{"formula": "orthorhombic Hf0.5Zr0.5O2(100) on amorphous SiO2", "case": "Zr atom (bonded to 7 O at 1.99 to 2.60 Å; 2.4 Å from the defect's centre; 3.9 Å into the orthorhombic Hf0.5Zr0.5O2 from the interface) at an O vacancy (charge +2; 1.8 Å into the orthorhombic Hf0.5Zr0.5O2 from the interface) in a stack", "xc": "DFT-HSE06", "remark": "one small model of the interface; the alloy is an ordered stand-in", "intrinsic-atomic-orbital (IAO) charge of Zr (ground state) [e]": 1.57}